Calculated properties

The reaction GaCl3 → GaCl2* + Cl* at a full inhibitor layer of aniline (bound by aniline + OH* → C6H6N* + H2O; 4.2 per nm²), less one molecule per cell, on amorphous HfO2 surface with an OH density of 6.7 nm⁻² (cell footprint 1.19 nm²) was studied in r²SCAN+rVV10 (remark: not checked against measurements; one patch of a glass that a learned potential made), where its transition-state energy (relative to the separated reactants) equals -0.81 eV, its activation barrier (from the adsorbed state) equals 0.39 eV and its shift of the transition-state energy by the inhibitor (inhibited less uninhibited surface, each at its best site) equals 0.94 eV.
Dicarbonyl(cyclopentadienyl)cobalt adsorbed on a full inhibitor layer of acetic acid (bound by AcOH → C2H3O2* + ½ H2; 7.6 per nm²), less one molecule per cell, on Ru(0001) (clean surface) (cell footprint 1.57 nm²) was studied in optB88-vdW//r²SCAN+rVV10 (remark: not checked against measurements), where its molecular adsorption energy (negative if bound) equals -0.62 eV.
Within transition-state theory on ωB97M-V//r²SCAN+rVV10, (1-ethyl-1,4-cyclohexadiene)(ethylbenzene)ruthenium adsorbed on non-crystalline Si3N4 with areal densities of 4.3 F and 4.3 NH per square nanometre (cell footprint 1.16 nm²) (remark: not checked against measurements; crowded by its periodic images; one patch of a glass that a learned potential made; the slab has a lower form) is found to have a Arrhenius activation energy of molecular desorption (250 °C) of 0.99 eV, a log10 of the rate constant of molecular desorption in s⁻¹ (150 °C) of 6.5, a log10 of the rate constant of molecular desorption in s⁻¹ (250 °C) of 8.8, a log10 of the rate constant of molecular desorption in s⁻¹ (350 °C) of 10.3 and a log10 of the rate constant of molecular desorption in s⁻¹ (450 °C) of 11.4.
(1,3-cyclohexadiene)(methylcyclopentadienyl)iridium adsorbed on a full inhibitor layer of (dimethylamino)trimethylsilane (bound by SiMe3(NMe2) + H* → SiC3H9* + C2H7N; 2.8 per nm²), less one molecule per cell, on amorphous SiO2 with 4.1 OH per nm² (1.45 nm² cell) was studied in r²SCAN+rVV10 (remark: not checked against measurements; one patch of a glass that a learned potential made; the slab has a lower form), where its molecular adsorption energy (negative if bound) equals -0.71 eV.
Within r²SCAN+rVV10, the reaction Ge-H* + SiH3Cl → Ge-Cl* + SiH4 on Si0.5Ge0.5(100)(2×1) at 1 ML H coverage (one H on each dimer atom) (cell footprint 1.22 nm²) (remark: one random arrangement of the alloy) is found to have a Ge-Cl distance at the transition state (a bond that the reaction forms) of 2.90 Å, a Si-H distance at the transition state (a bond that the reaction forms) of 1.57 Å, a Ge-H distance at the transition state (a bond that the reaction breaks) of 1.78 Å, a Si-Cl distance at the transition state (a bond that the reaction breaks) of 2.76 Å, a lower bound on the transition state's imaginary frequency of 128 cm-1 and a zero-point correction to the transition-state energy (relative to the separated reactants) of 0.00 eV.
The reaction [C7H17NO2Si]H* + Hf(NMe2)4 → [C7H17NO2Si]Hf(NMe2)3* + HNMe2 (Hf(NMe2)4 = tetrakis(dimethylamido)hafnium) at a full inhibitor layer of (3-aminopropyl)triethoxysilane (bound by APTES → SiC7H18NO2* + C2H5O*; 1.3 per nm²) on W(110) (clean surface) (surface cell area 1.48 nm², p = 10 Pa) was studied in transition-state theory on r²SCAN+rVV10 (remark: not checked against measurements; the reference layer relaxed to a lower form; with estimated vibrations), where its log10 of the rate constant of desorption of the gaseous product in s⁻¹ (250 °C) equals 11.0 and its log10 of the reaction probability per collision (250 °C) equals -11.2.
The reaction F* + Hf(NEtMe)4 → NEtMe* + HfF(NEtMe)3 (Hf(NEtMe)4 = tetrakis(ethylmethylamido)hafnium) on amorphous Al2O3 with 7.2 F per nm² (2.22 nm² cell) was studied in r²SCAN+rVV10 (remark: this method missed its lab check on barriers; a lower path may exist; one patch of a glass that a learned potential made; the saddle may be that of another motion; the slab has a lower form), where its transition-state energy (relative to the separated reactants) equals -0.41 eV.
The reaction [C6H6N]* + Hf(MeCp)2Me(OMe) → Me* + [C6H6N]Hf(MeCp)2(OMe) (Hf(MeCp)2Me(OMe) = methoxo(methyl)bis(methylcyclopentadienyl)hafnium) at a full inhibitor layer of aniline (bound by aniline → C6H6N* + ½ H2; 5.4 per nm²), less one molecule per cell, on Cu(111) (clean surface) (surface cell area 1.48 nm², p = 10 Pa) was studied in transition-state theory on optB88-vdW//r²SCAN+rVV10 (remark: not checked against measurements; a surface atom is drawn up, over an unknown barrier; from a constrained structure, not a true saddle; the separated products may be too high; the top may be a constrained point on the way into the layer; with estimated vibrations), where its log10 of the net rate per site in s⁻¹, ignoring competing reactions (150 °C) equals -17.4, its log10 of the net rate per site in s⁻¹, ignoring competing reactions (250 °C) equals -14.7 and its log10 of the net rate per site in s⁻¹, ignoring competing reactions (350 °C) equals -12.9.